Compound, Case, Functional, Theoretical smallest valence-to-conduction band gap at the same k-point [eV]
wolframite-type GaTaO4, "(001) slab, 7.4 Å thick film", r2SCAN, 3.483